With MS1, we obtain for the (100) facet of CuPt2 (Cmcm) (7.5 Å slab) a density of states within about 0.2 eV of the Fermi level of 1.160 states/eV per atom.

With r2SCAN meta-GGA, we obtain for the (100) facet of Sn2Ga2In3 (C2/m) (10.2 Å slab) (remark: doubtful) a density of states within about 0.2 eV of the Fermi level of 0.404 states/eV per atom.